First-principles data

## non-crystalline In–Ga–Zn oxide with [In]:[Ga]:[Zn] = 1:3:6, Zn atom (with a share of the trapped electrons; neighbours O at 1.90, 1.95 and 2.03 Å; nearest metal Zn at 2.58 Å; 2.61 Å from the defect) at an O vacancy holding one H (charge -1; as H on metal; the missing O was bonded to 2 Ga and 2 Zn; nearest metals Ga at 1.8 Å, Ga at 2.2 Å, Zn at 2.4 Å, Zn at 2.6 Å and Zn at 2.9 Å)
LAK on r²SCAN geometries results
remark: such values missed their lab check; a learned potential made the glass; metals trap two of the electrons, and in HSE06 such forms are almost never as stable as charge +1
quadrupole coupling C_Q of ⁶⁷Zn: 24.2 MHz
field-gradient asymmetry η: 0.41

## unimolecular decomposition of TiCl₂(NH₂)₂(g) to TiCl(NH₂)₂(g) and Cl(g)
ωB97M-V//ωB97X-D3(BJ) results
remark: not checked against measurements
bond dissociation energy at 0 K: 4.07 eV

## gaseous RuCl3⁺, triplet, cation of: ruthenium trichloride
B2GP-PLYP-D3(BJ)//ωB97X-D3(BJ) results
electronic energy of the quintet relative to the triplet: 0.21 eV

## Ti-doped polar orthorhombic Hf₀.₅Zr₀.₅O₂ (Pca2₁) with Ti on 6.25% of cation sites, (001) film at +2% biaxial strain, one quasi-random Hf15Zr15Ti2O64 cell
r²SCAN results
remark: not checked against measurements
mean static permittivity (at fixed strain): 29.1
static permittivity normal to the film (at fixed strain): 30.6
mean optical permittivity: 4.94
static permittivity along the long axis a (at fixed strain): 22.2
static permittivity along b (at fixed strain): 34.6
static permittivity along the polar axis c (at fixed strain): 30.6

## W5/Mo(110), unreacted with the surface
r²SCAN+rVV10 results
remark: this method missed its lab check
energy of the heaped or upright form less the flat-lying form: 1.60 eV

## amorphous InGaZnO4 of low density (5.24 g/cm³), O atom (neighbours Zn at 1.93 Å (which has 4 O), Zn at 2.09 Å (4 O), In at 2.14 Å (5 O), In at 2.17 Å (5 O); 2.39 Å from the defect) at interstitial H (charge 0; as H on metal; nearest metals Zn at 1.7 Å, Zn at 2.3 Å, Zn at 2.9 Å, Ga at 3.1 Å and In at 3.4 Å)
HSE06 on r²SCAN geometries results
remark: a learned potential made the glass; this form is never the stable one in HSE06
net s spin on the atom (in its PAW sphere): 0.005 electrons
net p spin on the atom (in its PAW sphere): 0.084 electrons

## one Na atom on free-standing monolayer 1H-MoS2 with one S vacancy in the upper face, at 2% biaxial tension
RPBE on r²SCAN+rVV10 geometries results
remark: not checked against measurements
barrier to pass through the sheet from where it lands (from above): 6.38 eV
barrier to pass through the sheet from where it lands (from below): 6.09 eV

## methylated amorphous SiO₂ with 2.8 × 10¹⁴ Si-CH₃/cm² and 1.4 × 10¹⁴ OH/cm² (SiOCH model), reaction C-H* + RuO4 → C-(RuO4·H)* at a full inhibitor layer of bis(dimethylamino)dimethylsilane (bound by SiMe2(NMe2)2 + H* → SiC4H12N* + C2H7N; 0.7 per nm²), 1.45 nm² cell
r²SCAN+rVV10 results
remark: not checked against measurements; one patch of a glass that a learned potential made; the slab may have a lower form
transition-state energy (relative to the separated reactants): 0.84 eV
activation barrier (from the adsorbed state): 1.40 eV
shift of the transition-state energy by the inhibitor (inhibited less uninhibited surface, each at its best site): 0.06 eV
reaction energy (from the separated reactants to the adsorbed products): -0.88 eV

## a Si vacancy near the interface of HfO2 on Si(001), 1.7 Å into the Si from interface 1, the upper (001) face of Si against HfO2, at a site bonded to 4 Si
HSE results
remark: one site in one model
net spin moment (charge state 0): 0.00 μB
shortest distance across the vacancy, Si-Si (charge state 0): 2.90 Å

## diamond cubic Si (Fd-3m), interstitial Mg, in its lowest form at each charge
DD-r²SCAN results
relaxation volume (charge 0): 10.1 Å³

## NbAs (I41md), free-standing 1.77 nm thick (001) film, 12 atomic layers, unlike faces with the top one Nb-terminated, with 8.3 N atoms/nm² adsorbed in an ordered layer on the top face, 300 K, current along the less conductive in-plane <100> axis, by projection on atomic spheres
r²SCAN results
share of the ballistic conductance (on the adsorbed N): 6.8 %
share of the ballistic conductance (layer 1 from the top, Nb): 11.9 %
share of the ballistic conductance (layer 2 from the top, As): 5.2 %
share of the ballistic conductance (layer 3 from the top, Nb): 16.1 %
share of the ballistic conductance (layer 4 from the top, As): 2.0 %
share of the ballistic conductance (layer 5 from the top, Nb): 9.0 %

## acetone adsorbed on hydroxylated monoclinic ZrO2(-111), with 4.5 bridging OH per nm², coverage 0.75 per nm², intact
ωB97M-V//r²SCAN+rVV10 results
remark: not checked against measurements; a bond of the surface opens
adsorption energy (negative if bound): -1.35 eV